At the LAK on r2SCAN geometries level, an O atom (bonded to 2 In and 1 Zn; 2.69 Å from the defect) at interstitial H (charge -1; as H on metal; nearest metals In at 1.8 Å, Zn at 2.0 Å, Zn at 2.4 Å, Zn at 2.5 Å and In at 3.2 Å) in amorphous InGaZnO4 of low density (5.24 g/cm³) (remark: such values missed their lab check; a learned potential made the glass; usually not the lowest form at this charge) shows an oxygen-17 quadrupolar coupling C_Q of 4.93 MHz.